* aqueous [Ru(C3H4N2)(OH)(H2O)4]²⁺ ion, octahedral, doublet, ligand bound by 1 ring N, protonated at ring N; ligand, in any protonation state: pyrazole: ωB97M-V/SMD//B3LYP-D4 with no outer waters intrinsic atomic orbital charge on Ru 1.31 e, intrinsic atomic orbital charge on the pyrazole ligand 0.34 e, mean intrinsic atomic orbital charge per water ligand 0.20 e, intrinsic atomic orbital charge on the hydroxide ligand -0.45 e, intrinsic atomic orbital charge on the most positive H 0.447 e, spin population on Ru 0.84
* aqueous [Ru(HCO3)(OH)(H2O)4]⁺, octahedral, doublet, ligand bound by 1 O, protonated at O; ligand, in any protonation state: carbonate: ωB97M-V/SMD//B3LYP-D4 with no outer waters intrinsic atomic orbital charge on Ru 1.35 e, intrinsic atomic orbital charge on the carbonate ligand -0.59 e, mean intrinsic atomic orbital charge per water ligand 0.18 e, intrinsic atomic orbital charge on the hydroxide ligand -0.47 e, intrinsic atomic orbital charge on the most positive H 0.447 e, spin population on Ru 0.85
* aqueous [RuO(O2)(OH)2(H2O)] complex, trigonal bipyramidal, triplet, ligand bound by 1 O; ligand, in any protonation state: peroxide: ωB97M-V/SMD//B3LYP-D4 with no outer waters (remark: a ligand is largely a radical, so the oxidation state is only formal) intrinsic atomic orbital charge on Ru 1.65 e, intrinsic atomic orbital charge on the O2 ligand -0.56 e, intrinsic atomic orbital charge on the water ligand 0.19 e, intrinsic atomic orbital charge on the oxo ligand -0.52 e, mean intrinsic atomic orbital charge per hydroxide ligand -0.38 e, intrinsic atomic orbital charge on the most positive H 0.448 e
* tetracation [Ru(NH3)(H2O)5]⁴⁺ in an aqueous medium, octahedral, triplet: ωB97M-V/SMD//B3LYP-D4 with no outer waters intrinsic atomic orbital charge on Ru 1.81 e, intrinsic atomic orbital charge on the ammonia ligand 0.48 e, mean intrinsic atomic orbital charge per water ligand 0.34 e, intrinsic atomic orbital charge on the most positive H 0.483 e, spin population on Ru 1.73
* aqueous [RuF(H2O)5]³⁺, octahedral, triplet: ωB97M-V/SMD//B3LYP-D4 with no outer waters intrinsic atomic orbital charge on Ru 1.85 e, intrinsic atomic orbital charge on the F ligand -0.43 e, mean intrinsic atomic orbital charge per water ligand 0.32 e, intrinsic atomic orbital charge on the most positive H 0.475 e, spin population on Ru 1.65
* [Ru(NH3)5(OH)]+ in water, octahedral, singlet: ωB97M-V/SMD//B3LYP-D4 with no outer waters intrinsic atomic orbital charge on Ru 0.73 e, mean intrinsic atomic orbital charge per ammonia ligand 0.20 e, intrinsic atomic orbital charge on the hydroxide ligand -0.75 e, intrinsic atomic orbital charge on the most positive H 0.344 e
* aqueous [Ru(NH3)2(H2O)4]³⁺, octahedral, doublet: ωB97M-V/SMD//B3LYP-D4 with no outer waters intrinsic atomic orbital charge on Ru 1.37 e, mean intrinsic atomic orbital charge per ammonia ligand 0.35 e, mean intrinsic atomic orbital charge per water ligand 0.23 e, intrinsic atomic orbital charge on the most positive H 0.458 e, spin population on Ru 0.96
* triply charged cation [Ru(C6H5N3)(H2O)5]³⁺ in water, octahedral, doublet, ligand bound by 1 ring N, protonated at ring N; ligand, in any protonation state: benzotriazole: ωB97M-V/SMD//B3LYP-D4 with no outer waters intrinsic atomic orbital charge on Ru 1.40 e, intrinsic atomic orbital charge on the benzotriazole ligand 0.38 e, mean intrinsic atomic orbital charge per water ligand 0.24 e, intrinsic atomic orbital charge on the most positive H 0.458 e, spin population on Ru 0.92